Simulation summary

crystal	system	functional	remark	bare-surface work function Φ0 [eV]
bare Ir(111)	ordered monolayer of the carboxylic acid C5H10O2 (R-COOH → RCOO* + ½ H2, R = butyl), 3.93 molecules per nm², 1 per cell	BEEF-vdW on rev-vdW-DF2 geometries	not checked against measurements	5.71
clean (001) surface of tetragonal, β-Mo2N-structured W2N	ordered monolayer of the thiol C10H5F17S (R-SH → RS* + ½ H2, R = 1H,1H,2H,2H-perfluorodecyl), molecular coverage 2.18 nm⁻², 2 per periodic cell	rev-vdW-DF2	not checked against measurements	4.24
pristine (0001) facet of Ti	ordered monolayer of the carboxylic acid C7H6O2 (R-COOH → RCOO* + ½ H2, R = phenyl), molecular coverage 3.85 nm⁻², 2 per periodic cell	BEEF-vdW on rev-vdW-DF2 geometries	not checked against measurements; r2SCAN+rVV10's magnetism here may be an artefact	4.53
bare Al(111)	ordered monolayer of the phosphonic acid C18H39O3P (R-PO(OH)2 → RPO3H* + ½ H2, R = octadecyl), 4.84 molecules per nm², 1 per cell	optB88-vdW on rev-vdW-DF2 geometries	not checked against measurements; noisy by about 0.05 eV	4.26
pristine (100) facet of Cu	ordered monolayer of the phosphonic acid C6H6F9O3P (R-PO(OH)2 → RPO3H* + ½ H2, R = 1H,1H,2H,2H-perfluorohexyl), molecular coverage 2.25 nm⁻², 1 per periodic cell	optB88-vdW on rev-vdW-DF2 geometries	not checked against measurements; noisy by about 0.05 eV	4.83
pristine (111) facet of Rh	ordered monolayer of the thiol C2H6S (R-SH → RS* + ½ H2, R = ethyl), molecular coverage 4.02 nm⁻², 1 per periodic cell	optB88-vdW on rev-vdW-DF2 geometries	not checked against measurements; noisy by about 0.05 eV	5.46
pristine (0001) facet of Co	ordered monolayer of the phosphonic acid C12H11O3P (R-PO(OH)2 → RPO3H* + ½ H2, R = biphenyl-4-yl), molecular coverage 4.76 nm⁻², 2 per periodic cell	optB88-vdW on rev-vdW-DF2 geometries	not checked against measurements; noisy by about 0.05 eV	5.23
Ta-terminated (0001) face of θ-TaN	ordered monolayer of the amine C8H19N (R-NH2 → RNH2*, R = octyl), molecular coverage 3.84 nm⁻², 2 per periodic cell	r2SCAN+rVV10 on rev-vdW-DF2 geometries	not checked against measurements	5.24
pristine RuO2(110)	ordered monolayer of the thiol C6H6S (R-SH → RS* + H*, R = phenyl, H* on a surface anion), molecular coverage 2.55 nm⁻², 1 per periodic cell	optB88-vdW on rev-vdW-DF2 geometries	not checked against measurements; r2SCAN+rVV10's magnetism here may be an artefact; noisy by about 0.05 eV	5.75